Calculated properties

- (11-20)-oriented ordered In0.5Ga0.5As0.5Sb0.5 surface (R3m), film thickness 8.5 Å: RPBE electron affinity (EA) 3.57 eV
- TaSiC2 (P3m1), substitutional arsenic on the carbon site (next to 1 Si and 3 Ta), substituted fraction x = 1/16: DFT-PBEsol substitution energy 1.78 eV
- Li2CaGeSO3 (Cm), Sb substituting for Ge, 1 in 4: PBEsol+D3(BJ) theoretical largest spacing between adjacent energy levels near the Fermi level 1.808 eV, theoretical ε(lowest unoccupied) − ε(highest occupied) 0.192 eV
- ordered Bi2S1.5Se1.5 (Pm): r2SCAN+rVV10 directional harmonic mean hole mass ⟨1/m_h*⟩⁻¹ 1.675 m₀
- IrPdGe (P4/nmm), substitutional gold on the palladium site, substituted fraction x = 1/8: optB86b-vdW (remark: doubtful: it includes the strain energy of another functional's geometry) substitution energy 0.35 eV
- ScNbS4 (P2/m): rev-vdW-DF2 theoretical band gap 0.00 eV
- (100)-oriented Ca2Sb surface (I4/mmm), film thickness 9.4 Å: DFT-PBEsol WF 2.85 eV
- AlGaP2 (P-4m2), neutral Ga vacancy, 32-atom cell, from the pure elements: DFT-PBE (remark: doubtful: it includes the strain energy of another functional's geometry) formation energy 4.47 eV
- CoPtCu (P3m1): SevenNet-l3i5 (machine-learned potential) (remark: without LO-TO splitting) ω_max(Γ) 299 cm^-1
- Ge2SbAlSe5 (P3m1): rev-vdW-DF2 lattice parameter a 3.910 Å, cell length c 15.91 Å, density ρ 5.431 g/cm^3, mean nearest-neighbour (NN) spacing 2.711 Å, mean spacing of neighbouring layers 15.91 Å
- (0001)-oriented beta-silicon nitride surface (P63/m), film thickness 7.3 Å: DFT (LDA) E_surf 3.27 J/m^2; vs lab value: Si3N4 (phase not stated): mean surface energy = 1.8 J/m² (powder, clean, not oxidised)
- (100)-oriented In3As2Sb surface (I-4m2), film thickness 4.4 Å: PW91 (remark: doubtful: it includes the strain energy of another functional's geometry) E_surf 0.35 J/m^2
- (110)-oriented beta-tin surface (I41/amd), film thickness 4.1 Å: DFT-PBEsol WF 4.52 eV; vs lab value: Sn (β (white), I41/amd): work function = 4.42 eV (photoelectric)
- (001)-oriented W2MoSi4Ge2 surface (C2), film thickness 6.7 Å: HSEsol theoretical band gap 0.00 eV
- InGa5N6 (P3m1), neutral missing nitrogen atom (site 1 of 6), 36-atom cell, chemical potentials of the pure elements: DFT (LDA) (remark: doubtful: it includes the strain energy of another functional's geometry) formation energy 4.59 eV
- (11-20)-oriented wurtzite aluminum nitride surface, film thickness 9.4 Å: AM05 VBM depth below vacuum 5.90 eV; vs lab value: AlN (P63mc): ionisation energy = 9.5 eV (air-exposed epitaxial film, unchanged after sputter and anneal, synchrotron ARUPS)
- (010)-oriented B33 ZrNi surface, film thickness 10.0 Å: DFT (LDA) D(E) averaged from about 0.2 eV below to about 0.2 eV above E_F 0.935 states/eV per atom
- SnSSe (Cm), two-dimensional (2D) nanosheet, layer number N = 1: vdW-DF directional harmonic mean hole mass ⟨1/m_h*⟩⁻¹ 0.446 m₀
- W3Mo2 (Fmmm): DFT-PBEsol lattice parameter a 3.145 Å, lattice constant b 4.460 Å, cell length c 22.21 Å, density ρ 15.85 g/cm^3, mean nearest-neighbour (NN) spacing 2.716 Å, shortest interatomic contact 2.709 Å
- Cu2ZnPbS4 (I-4), neutral Zn vacancy, 32-atom cell, from the pure elements: SevenNet-l3i5 (machine-learned potential) formation energy 2.60 eV
- ordered Mg0.5Zn0.5Cl2 (C2/m), substitutional gallium on the zinc site, with 25% gallium: PBE+D3(BJ) net spin magnetisation per cell 1 μB, max. atomic spin moment m_s 0.413 μB
- ordered Sc0.6In0.4N (R-3m), neutral missing scandium atom (site 1 of 2), 30-atom cell, chemical potentials of the pure elements: DFT-PBEsol (remark: doubtful: it includes the strain energy of another functional's geometry) formation energy 9.63 eV
- AlGa5As6 (Cm): DFT-PBE mean atomic volume 23.9 Å³ per atom
- KNaTaNbO6 (F-43m): MACE-MPA-0+D3(BJ) (machine-learned potential) (remark: doubtful: the cell and its end members may not have kept one structure) formation energy referenced to the Fm-3m phases of K2TaNbO6 and Na2TaNbO6 3.647 meV/atom